First-principles data

## amorphous oxide of In and Zn in the atomic ratio 1:2, O atom (bonded to 2 In and 2 Zn at 1.96 to 2.34 Å), defect-free, quenched sample 7
HSE06 on r2SCAN geometries results
remark: such values missed their lab check; a learned potential made the glass
quadrupole coupling C_Q of ¹⁷O: -1.30 MHz